According to revTPSS, PbCdSb2 (I-42d, #122) (remark: doubtful: it includes the strain energy of another functional's geometry) has a formation energy of 0.2 eV per atom.
At the DFT-HSE06 level, BiAgSF2 (Cmcm, #63) shows a formation energy of -1.4 eV per atom.